{"compound": "Sr2CeZnS5", "space_group": "Cmc21", "method": "r²SCAN", "effective mass of holes in the c direction [mₑ]": 0.73, "mh* (∥ a) [mₑ]": 1.0, "effective mass of holes in the b direction [mₑ]": 43}
{"compound": "BiMg2O2(PO4)", "space_group": "Pnma", "method": "r²SCAN", "effective mass of holes in the b direction [mₑ]": 1.3, "effective mass of holes in the c direction [mₑ]": 3.0}
{"compound": "Cu3TaSe2S2", "space_group": "Cmm2", "method": "r²SCAN", "mh* (∥ a) [mₑ]": 0.87, "effective mass of holes in the b direction [mₑ]": 0.91, "effective mass of holes in the c direction [mₑ]": 0.97}
{"compound": "Ti3GeO8", "space_group": "C222", "method": "r²SCAN", "effective mass of holes in the b direction [mₑ]": 3.2, "effective mass of holes in the c direction [mₑ]": 3.5, "mh* (∥ a) [mₑ]": 3.6}
{"compound": "C8H8Cl2O6", "space_group": "P21/c", "method": "r2SCAN+rVV10", "effective mass of holes in the b direction [mₑ]": 2.7, "effective mass of holes in the c direction [mₑ]": 4.5}
{"compound": "SrMgGe", "space_group": "Pnma", "method": "r²SCAN", "mh* (∥ a) [mₑ]": 0.38, "effective mass of holes in the b direction [mₑ]": 0.43, "effective mass of holes in the c direction [mₑ]": 0.52}
{"compound": "Hg2ZnS3", "space_group": "P3m1", "method": "r²SCAN", "effective mass of holes in the a–b plane [mₑ]": 0.55, "effective mass of holes in the c direction [mₑ]": 2.2}
{"compound": "Sr2InRh3O8", "space_group": "R3m", "method": "r²SCAN", "effective mass of holes in the a–b plane [mₑ]": 2.7, "effective mass of holes in the c direction [mₑ]": 36}
{"compound": "PbAlIO6", "space_group": "P312", "method": "r²SCAN", "effective mass of holes in the a–b plane [mₑ]": 1.0, "effective mass of holes in the c direction [mₑ]": 0.44}
{"compound": "BaSm2PtO5", "space_group": "P4/mbm", "method": "r²SCAN", "effective mass of holes in the a–b plane [mₑ]": 5.0, "effective mass of holes in the c direction [mₑ]": 1.1}
{"compound": "LaHfTaO6", "space_group": "P-31c", "method": "r²SCAN", "effective mass of holes in the a–b plane [mₑ]": 2.8, "effective mass of holes in the c direction [mₑ]": 1.8}
{"compound": "Li2Pb3Cl8", "space_group": "C2/m", "method": "r2SCAN+rVV10", "hole effective mass mh* at 15° to the [10−1] axis [mₑ]": 0.85, "effective mass of holes in the b direction [mₑ]": 3.2, "hole effective mass mh* at 18° to the [101] axis [mₑ]": 3.4}
{"compound": "Zn2TiO4", "space_group": "C2/m", "method": "r²SCAN", "hole mass 17° off the ab-plane normal [mₑ]": 1.2, "effective mass of holes in the b direction [mₑ]": 1.7, "hole effective mass at 17° from the a axis [mₑ]": 2.9}
{"compound": "NpSnBr5", "space_group": "P21/m", "method": "r2SCAN+rVV10", "effective mass of holes in the b direction [mₑ]": 3.0}
{"compound": "CsRbNaSb", "space_group": "P-3m1", "method": "r2SCAN+rVV10", "effective mass of holes in the a–b plane [mₑ]": 2.8, "effective mass of holes in the c direction [mₑ]": 2.8}
{"compound": "SrHgAs2O7", "space_group": "P-1", "method": "r²SCAN", "hole effective mass at 4° from the a axis [mₑ]": 1.0, "hole effective mass mh* at 16° to the [011] axis [mₑ]": 26, "hole effective mass mh* at 15° to the [01−1] axis [mₑ]": 40}
{"compound": "RbSn2Br5", "space_group": "I4/mcm", "method": "r2SCAN+rVV10", "effective mass of holes in the a–b plane [mₑ]": 2.1, "effective mass of holes in the c direction [mₑ]": 2.1}
{"compound": "cotunnite-type ThO2", "method": "r²SCAN", "effective mass of holes in the c direction [mₑ]": 1.3, "effective mass of holes in the b direction [mₑ]": 1.7, "mh* (∥ a) [mₑ]": 3.3}
{"compound": "C5H16Cl2O9P2Zn", "space_group": "P-1", "method": "r2SCAN+rVV10", "hole effective mass at 3° from the c axis [mₑ]": 9.9, "effective mass of holes at 17° to the b-axis [mₑ]": 31, "hole effective mass at 17 degrees from the direction perpendicular to the bc plane [mₑ]": 36}
{"compound": "BaV2O4(SeO3)2·H2O", "space_group": "P21/c", "method": "r²SCAN", "hole effective mass perpendicular to the ab plane [mₑ]": 6.8, "effective mass of holes in the b direction [mₑ]": 8.7, "mh* (∥ a) [mₑ]": 44}
{"compound": "TlCuScF6", "space_group": "C2", "method": "r²SCAN", "hole effective mass mh* at 14° to the [10−1] axis [mₑ]": 30}
{"compound": "AgZnScF6", "space_group": "P-31c", "method": "r²SCAN", "effective mass of holes in the a–b plane [mₑ]": 13, "effective mass of holes in the c direction [mₑ]": 8.2}
{"compound": "LiCa2Fe2N3", "space_group": "C2/c", "method": "r²SCAN", "hole effective mass mh* at 5° to the [10−1] axis [mₑ]": 0.42, "effective mass of holes in the b direction [mₑ]": 2.3, "hole effective mass mh* at 5° to the [101] axis [mₑ]": 5.4}
{"compound": "C12H11Br2NO2", "space_group": "P-1", "method": "r2SCAN+rVV10", "hole effective mass at 10° from the a axis [mₑ]": 2.4, "hole mass 20° off the ab-plane normal [mₑ]": 4.1, "effective mass of holes at 21° to the b-axis [mₑ]": 22}